First-principles data

At the r2SCAN meta-GGA level, a neutral vacancy on the sulfur sublattice (V<sub>S</sub>) (site 4 of 5) in Pb<sub>3</sub>Cd<sub>3</sub>S<sub>5</sub>Se (space group P1) (24-atom cell) shows a mean outward shift of the defect site's first shell of neighbours of -0.112 Å and a largest shift of a host atom of 1.083 Å.
At the r2SCAN meta-GGA level, neutral interstitial lithium (Li<sub>i</sub>) in Sc<sub>5</sub>In<sub>3</sub>N<sub>8</sub> (space group Amm2) (32-atom cell) shows a theoretical widest gap near the Fermi level of 1.569 eV and a theoretical gap between filled and empty levels of 0.000 eV.